First-principles data

With r²SCAN+rVV10, we obtain for neutral As_i in Al6 As1 P4 Sb1 (Pm, #6) (supercell of 48 atoms) a total spin magnetic moment of the cell of 0.965 μ_B and a maximum site-projected spin moment of 0.189 μ_B.

Calculations on the As1 P1 Sb2 Zr4 (11-20) surface (P-3m1, #164) (3.8 Å slab) with DFT (PBEsol) yield an electron work function of 4.65 eV.

With MACE-MPA-0 (machine-learned potential), we obtain for Ge2 Mg2 S3 Te3 (Cm, #8) (remark: doubtful: it relaxed to a cell whose proportions differ from the given one's by over 8%) a V/N of 26.4 Å^3/atom.

Calculations on Pd_Fe in Heusler FeCo2Ge (site fraction 1/8) with DFT (PBEsol) yield a ΔE_sub of 0.07 eV.

Calculations on neutral Ge_Ni (4-fold site) in Au1 Ca2 Ge4 Ni3 (P-4m2, #115) (supercell of 30 atoms) with DFT (PBEsol) yield a density of states within about 0.4 eV of the Fermi energy of 0.445 states/eV per atom.

Calculations on KGeO6I (P312) with vdW-DF-cx yield a calculated largest spacing between adjacent energy levels near the Fermi level of 2.931 eV and a calculated E_gap (HOMO-LUMO) of 2.931 eV.

Calculations on a neutral Pt vacancy in YPtPdIn (P-3m1) (32-atom cell, from the pure elements) with AM05 (remark: doubtful: it includes the strain energy of another functional's geometry) yield an E_f of 1.85 eV.

Calculations on GdVO4 (I41/amd) with DFT (PBEsol) yield a maximum site-projected spin moment of 6.876 μ_B.

With r2SCAN meta-GGA, we obtain for Al substituting for Si in CaFe2Si2 (I4/mmm) (1 in 10) a ΔE_sub of 0.98 eV.

Calculations on neutral S_i in S3 Sn1 Sr1 (Cmcm, #63) (30-atom supercell, referenced to the pure elements) with PET-OMAD-S+D3(BJ) (machine-learned potential) yield an E_f of 1.07 eV.

With DFT-LDA, we obtain for B2 Ca2 Ru4 Si3 Sn1 (I4mm, #107) a density of states within about 0.4 eV of the Fermi energy of 0.327 states/eV per atom and an energy of mixing ΔE_mix (reference states: CaRu2BSi2 and CaRu2BSn2, both in space group P4/mmm) of 8.116 meV/atom.

With DFT (PBEsol), we obtain for As_Te (site 1 of 2) in Pb8 Se5 Te3 (C2/m, #12) (site fraction 1/9) a ΔE_sub of 1.27 eV.